## Ge3Si (R3m), (11-20) surface, 5.9 Å film, hydrogen-capped
r2SCAN results
electron affinity (EA): 3.04 eV